Calculations on ScMgMo in P4/nmm with r2SCAN yield an ε<sub>2</sub>^inter(3 eV) of 14 and an ε<sub>2</sub>^inter(5 eV) of 8.2. With r2SCAN, we obtain for LaY2ScS4 in P2/m an ε<sub>2</sub>^inter(0.5 eV) of 16, an ε<sub>2</sub>^inter(0.75 eV) of 4.9, an ε<sub>2</sub>^inter(1 eV) of 3.0, an ε<sub>2</sub>^inter(1.25 eV) of 2.4, an ε<sub>2</sub>^inter(1.5 eV) of 2.2 and an ε<sub>2</sub>^inter(2 eV) of 1.7.